When Te substituting for I (4-fold site) in RbMnI3 (P-1) (1 in 18) is calculated with GW (G0W0 from r2SCAN), the calculated E_gap (HOMO-LUMO) is 2.465 eV.
We ran HSE12 on a neutral vacant Si site (site 3 of 5) in ordered Sn0.25Si0.75 (P-4m2) (24-atom cell) and found that its calculated E_gap (HOMO-LUMO) is 0.000 eV and its largest local magnetic moment (spin contribution) is 0.000 μ_B.
We ran DFT-HSE06 on Tl incorporated on the Sn sublattice (site 3 of 3) in ordered Sn0.1875Ge0.8125 (Cm) (1 in 6) and found that its calculated E_gap (HOMO-LUMO) is 0.000 eV.
We ran WC on Zr substituting for Sc (site 1 of 3) in Sc6AlN7 (I4/mmm) (16.7% Zr) and found that its calculated E_gap (HOMO-LUMO) is 0.000 eV.
We ran DFT-PBEsol on Au incorporated on the Cd sublattice in chalcopyrite cadmium tin phosphide (1 in 8) and found that its calculated E_gap (HOMO-LUMO) is 0.000 eV and its calculated width of the largest electronic gap close to E_F is 0.208 eV. Experimentally, undoped CdSnP2 (I-42d) has a band gap of 1.2 eV.
When Sb incorporated on the S sublattice (site 2 of 2) in 4H-zinc sulfide (1 in 16) is calculated with DFT-HSE06, the calculated E_gap (HOMO-LUMO) is 0.000 eV.
When a neutral vacant Ga site (site 4 of 4) in Ga9NAs8 (P31m) (36-atom cell) is calculated with DFT-PBEsol, the calculated E_gap (HOMO-LUMO) is 0.000 eV.
When Si incorporated on the Al sublattice (site 5 of 8) in ordered AlP0.5As0.5 (P3m1) (1 in 32) is calculated with HISS, the calculated E_gap (HOMO-LUMO) is 0.000 eV.
We ran DFT-HSE06 on Si incorporated on the Ga sublattice (site 1 of 3) in In3Ga3As2Sb4 (Pmm2) (1 in 6) and found that its calculated E_gap (HOMO-LUMO) is 0.000 eV.
When a neutral vacant In site (site 1 of 2) in In2Al4N5As (P3m1) (48-atom cell) is calculated with DFT-PBEsol (remark: doubtful: the moment doesn't fit the electron count, so bands are partly filled on this k-mesh), the calculated E_gap (HOMO-LUMO) is 0.000 eV.
We ran DFT-r2SCAN on S incorporated on the F sublattice in Rb2OsF2Br4 (C2/m) (1 in 8) and found that its calculated E_gap (HOMO-LUMO) is 0.298 eV.
When AgCuF6 (P312) is calculated with DFT-PBEsol, the calculated E_gap (HOMO-LUMO) is 0.000 eV.
When a neutral native Zn interstitial in ordered Hg0.2Zn0.8S (I-4) (40-atom cell) is calculated with evGW@r2SCAN, the calculated E_gap (HOMO-LUMO) is 1.803 eV.
We ran RS-DDH on As incorporated on the O sublattice in BaAlBO3F2 (P-62c) (1 in 18) and found that its calculated E_gap (HOMO-LUMO) is 4.022 eV, its net spin magnetic moment per cell is 1 μ_B and its largest local magnetic moment (spin contribution) is 0.260 μ_B.
We ran GAM on As incorporated on the Ge sublattice (next to 3 Ge and 1 Sn) in Sn5Ge3Si4 (P3m1) (1 in 9) and found that its calculated E_gap (HOMO-LUMO) is 0.000 eV.
When a neutral native Sb interstitial in ordered GaP0.25As0.375Sb0.375 (P3m1) (48-atom cell) is calculated with DFT (LDA), the calculated E_gap (HOMO-LUMO) is 0.000 eV.